First-principles data

Compound; System; Method; Remark; ΔH(298 K) relative to separated reactants [kJ mol⁻¹]
reactant complex of the gas-phase ligand exchange TiCpCl3 + BH3 → TiHCpCl2 + BH2Cl; spin singlet; PW6B95-D3(BJ)//ωB97X-D3(BJ); not checked against measurements; -31.5
product complex of the gas-phase reaction HfCp2Cl2 + Si(NH2)3 → HfCp2Cl + SiCl(NH2)3; "doublet; second reactant: a molecular model of a K centre, which is a threefold Si with an unpaired electron; surface modeled: silicon nitride"; r2SCAN-D4//ωB97X-D3(BJ); "not checked against measurements; strong spin-orbit coupling is left out"; -90.6
the reactant complex of the gas-phase reaction HfCl4 + Si(OH)(NH2)3 → Hf(OSi(NH2)3)Cl3 + HCl; "singlet; second reactant: a molecular model of a silanol on nitride; surface modeled: silicon nitride"; PBE0-D3(BJ)//ωB97X-D3(BJ); not checked against measurements; -129.5
an intermediate of the gas-phase oxidative addition Co(CO)3 + H2 → CoH2(CO)3; doublet, with both the old and the new bonds; ωB97M-V//ωB97X-D3(BJ); not checked against measurements; -32.2
the reactant complex of the gas-phase protolysis MoO2F2 + N2H4 → MoO2(NH2NH)F + HF; singlet; PW6B95-D3(BJ)//ωB97X-D3(BJ); not checked against measurements; -93.6
reactant complex of the gas-phase reaction HfCp2Cl2 + SiF(OH)(OSiH3)2 → Hf(OSiF(OSiH3)2)Cp2Cl + HCl; "singlet; second reactant: a molecular model of a silanol beside a fluoride; surface modeled: silica"; PBE0-D3(BJ)//ωB97X-D3(BJ); not checked against measurements; -43.4
entrance-channel complex of the gas-phase Al(CH3)3 + c-(OSiH2OSiH2OSiH2OSiH2) → Al(OSiH2OSiH2OSiH2OSiH2CH3)(CH3)2 reaction; "singlet; second reactant: a molecular model of a siloxane ring of four Si; surface modeled: silica"; PW6B95-D3(BJ)//ωB97X-D3(BJ); not checked against measurements; -63.4
the reactant complex of the gas-phase reaction MoCp2 + SiH3OH → MoH(OSiH3)Cp2; "triplet; second reactant: a molecular model of a lone silanol, in its smallest model; surface modeled: silica"; ωB97M-V//ωB97X-D3(BJ); not checked against measurements; -26.5
product complex of the gas-phase reaction RuCp2 + SiCl(OSiH3)3 → RuCpCl + Si(OSiH3)3(cyclo[CHCHCHCHCH]); "singlet; second reactant: a molecular model of a chloride; surface modeled: silica"; ωB97M-V//ωB97X-D3(BJ); not checked against measurements; 118.9
post-reaction complex of the ligand exchange InCl3 + Si2H6 → InHCl2 + SiH3SiH2Cl in the gas phase; spin singlet; ωB97M-V//ωB97X-D3(BJ); not checked against measurements; -42.9
post-reaction complex of the ligand exchange Al(CH3)3 + Si2H6 → AlH(CH3)2 + CH3SiH2SiH3 in the gas phase; spin singlet; PBE0-D3(BJ)//ωB97X-D3(BJ); not checked against measurements; -28.1
reactant complex of the gas-phase reaction Ru(EtCp)(dmpd) + C6H5OH → Ru(OC6H5)(EtCp) + Hdmpd; "singlet; second reactant: a molecular model of a phenolic hydroxyl; surface modeled: an oxidised carbon mask, or a resist; Hdmpd: 2,4-dimethyl-1,3-pentadiene, dmpd: 2,4-dimethylpentadienyl"; r2SCAN-D4//ωB97X-D3(BJ); not checked against measurements; -37.8